Simulation summary

Compound; Case; Method; Lowest ω_opt(Γ) (< 0 if imaginary) [1/cm]
Janus SnSSe; (0001) plane strained biaxially by +1%; SevenNet-l3i5+D3(BJ) (machine-learned potential); 117.7